{"compound": "Nb4 cluster adsorbed on clean ZrN(100)", "system": "most favorable lying-down configuration", "method": "r2SCAN+rVV10", "shortest Nb-Nb bond length in the cluster [Å]": 2.58, "nearest-neighbour distance to surface N [Å]": 2.09, "Bader net charge on the supported cluster (positive = electron-deficient) [e]": 0.06, "cluster net spin magnetic moment from Hirshfeld analysis [Bohr magnetons]": 2.4, "adhesion energy from a single-point free-cluster reference at the supported geometry (positive if bound) [eV]": 11.84}